## Mo in Im-3m, randomly placed Ru atoms on Mo sites, 3.0 per 100 lattice sites
GGA-PBEsol results
closest Ru···Ru contact: 2.83 Å
d_min(Ru–Mo): 2.63 Å
closest Mo···Mo contact: 2.64 Å

## Ta2N in P-3m1, ruthenium atoms randomly occupying tantalum lattice sites, 3.0 defects per 100 lattice sites, i.e. 5% of the Ta sublattice
GGA-PBEsol results
closest Ru···Ru contact: 2.76 Å
d_min(Ru–N): 2.14 Å
d_min(Ru–Ta): 2.47 Å
closest N···N contact: 2.94 Å
d_min(N–Ta): 2.06 Å
closest Ta···Ta contact: 2.86 Å